Ga incorporated on the Si sublattice in ZrCo2Si2 (No. 139) (1 in 10) was studied in PET-MAD-S 1.6 (machine-learned potential), where its substitution energy E_sub equals 1.1 eV.
Within DFT (PBE), Zr incorporated on the Hf sublattice (site 2 of 4) in Hf4N3 (No. 160) (6.25% Zr) is found to have a lattice parameter a of 3.195 Å, a lattice parameter c of 31.73 Å, a ⟨d_NN⟩ (dopant site, 3-fold coordination) of 2.285 Å and a change in average atomic volume of 0.251 %.
Within WC, Sn incorporated on the As sublattice (site 1 of 4) in Al2In3PAs4 (No. 8) (1 in 12) (remark: doubtful: the moment doesn't fit the electron count, so bands are partly filled on this k-mesh) is found to have a total spin moment m_s of the cell of 0.506 Bohr magnetons and a max. atomic spin moment m_s of 0.051 Bohr magnetons.
Within optB86b-vdW, Nb3TaS4Se4 (No. 156) (remark: doubtful) is found to have a mean density of states in a window of roughly ±0.4 eV centred on E_F of 0.692 states/eV per atom.
The (010) face of W2VGe2Si4 (No. 69) (8.0 Å film) was studied in DFT (PBE), where its work function equals 4.3 eV.
Hg incorporated on the In sublattice (site 2 of 2) in GaScIn2O6 (No. 146) (1 in 8) was studied in DFT (PBEsol), where its total spin moment m_s of the cell equals 1 Bohr magnetons and its max. atomic spin moment m_s equals 0.148 Bohr magnetons.
Within PW91, RbCsB2C14 (No. 44) is found to have a m_e* of 0.10 m₀.
Within HSE06@PBE, the (10-10) face of BaCP2 (No. 166) (4.5 Å film) is found to have an electron affinity χ of 2.7 eV.